First-principles data

r2SCAN+U+rVV10 gives rhombohedral NiO2 in R-3m, #166 (600 K) a median mean free path of heat-carrying phonons of 73 nm, a median velocity of the phonons responsible for heat conduction of 5.4 km/s and a median heat-carrier lifetime of 12 ps.
r2SCAN+rVV10 gives tetragonal CsMgSb in P4/nmm, #129 (300 K) a median mean free path of heat-carrying phonons of 25 nm, a median velocity of the phonons responsible for heat conduction of 1.7 km/s and a median heat-carrier lifetime of 14 ps.
r2SCAN gives rhombohedral K2Ge(IO3)6 in R-3, #148 (300 K) a median mean free path of heat-carrying phonons of 14 nm, a median velocity of the phonons responsible for heat conduction of 2.0 km/s and a median heat-carrier lifetime of 6.5 ps.
r2SCAN predicts that tetragonal Ba3SiO5 in I4/mcm, #140 (300 K) has a median mean free path of heat-carrying phonons of 2.2 nm, a median velocity of the phonons responsible for heat conduction of 2.3 km/s and a median heat-carrier lifetime of 1.6 ps.